Ta$_3$W$_2$(112) slab (space group I4/mmm) by r²SCAN => surface energy σ 3.1 J/m2
ScTiGe$_4$(115) slab (space group Amm2) by r2SCAN+rVV10 => surface energy σ 1.5 J/m2